Simulation summary

TiMo5IrAg (Pmm2) / DFT (PBEsol) / density of states N(E) averaged over approximately E_F ± 0.2 eV 1.091 states/eV per atom / arithmetic mean of the Voigt and Reuss shear moduli 80.83 GPa / Young's modulus E in the Hill approximation 218.8 GPa / Poisson's ratio ν_H in the Hill approximation 0.354 / longitudinal acoustic velocity (polycrystalline average) 5.641 km s⁻¹ / v_t (polycrystal) 2.684 km s⁻¹